Simulation summary

the isolated neutral Ca–Pd diatomic system (state: lowest found, energy reference: free atoms) was studied in scalar-relativistic LDA (remark: not checked against measurements), where its interaction energy (0.6 Å apart) equals 922.0 eV, its interaction energy (0.7 Å apart) equals 531.2 eV, its interaction energy (0.8 Å apart) equals 306.2 eV, its interaction energy (0.9 Å apart) equals 181.9 eV, its interaction energy (1 Å apart) equals 111.2 eV and its interaction energy (1.1 Å apart) equals 68.77 eV.
The reaction In* + 3 F* + 3 SiCl4(g) → In vacancy + InCl3(g) + 3 SiFCl3(g) at a top In atom (originally bonded to 6 F) on InF3(01-12) facet (surface unit cell of 1.17 nm²) was studied in rev-vdW-DF2//r2SCAN+rVV10 (remark: r2SCAN+rVV10 missed its lab check on which materials etch), where its overall reaction energy per atom removed equals 1.10 eV.
A surface Ru atom (bonded to 6 Al and 4 Ru, and to C and S of the adsorbate; level with the adsorbate-free surface's top heavy atom) beside intact adsorbed COS on bare RuAl(110) (coverage 1.00 per nm²) was studied in RPBE ΔSCF on r2SCAN+rVV10 geometries (remark: its lab check passed, but had no case like this; its calibration, in a metal, may not carry over; at best metastable, as a reacted form is lower), where its core-level Ru 3d5/2 binding energy (from the Fermi level, calibrated to one measured line) equals 278.97 eV.
Within RPBE-D3//r2SCAN+rVV10, InMe3 adsorbed on hydroxylated wurtzite ZnO(10-10), with 3.0 terminal OH, 3.0 bridging OH and 3.0 H2O per nm² (adsorbed without dissociation, 0.75/nm²) (remark: not checked against measurements; a bond of the surface opens) is found to have an adsorption energy (negative if bound) of -0.92 eV.
Within PBEsol on r2SCAN geometries, one impact of a neutral 50 eV Ar atom on bare (111) face of Cu (incident along the normal, aimed at a point 0.1 Å from the middle of the widest gap between the top atoms, on a line that passes 1.36 Å from Cu at the top and 1.47 Å from Cu at the top, slab at 0 K, at the moment of the greatest force on the projectile) (remark: not checked against measurements; one trajectory, not a mean) is found to have a potential energy (relative to the slab at rest and the projectile far away) of 17.27 eV.
rutile-type TiO2 with 2 Sb on the Ti sublattice and 2 N on the O sublattice per 8-formula-unit cell (T = 0 K, single domain, strain fixed at the zero-stress geometry, most favorable configuration found, SG Imm2, ideal rutile cell axes, a ≤ b) was studied in r2SCAN+rVV10 with PBEsol's Born charges and ε∞ (remark: this method missed its lab check; a very soft mode makes the permittivity uncertain along one axis; functionals disagree on whether it's polar; the cell is polar, so this may be a frozen ferroelectric's response; undoped rutile TiO2 comes out much too soft), where its lowest principal static permittivity equals 56.1, its middle principal static permittivity equals 91.3 and its highest principal static permittivity equals 1170.
Br in place of one Si atom 0.5 Å below the Si-terminated tetragonal MoSi2(112) surface (Br relaxes off the site) was studied in rev-vdW-DF2, where its height of Br above the clean surface's top atoms equals 1.08 Å, its displacement of Br from the lattice site equals 1.88 Å, its distance from Br to the nearest Si equals 2.40 Å, its distance from Br to the nearest Mo equals 2.73 Å, its Bader charge of Br equals -0.55 e and its largest displacement of a host atom equals 0.31 Å.
Within PBE0-D3(BJ), the gas-phase reaction ReBr6 → ReBr5 + Br (remark: spin-orbit coupling is treated only roughly) is found to have a Re-Br distance to the leaving ligand in the reactant of 2.433 Å, a total Wiberg-Mayer bond order to the leaving ligand of 0.89, a relaxed force constant of the bond that breaks of 159 N/m, a Bader charge on the leaving ligand in the reactant of -0.30 e and an electronic dissociation energy to unrelaxed fragments of 164 kJ/mol.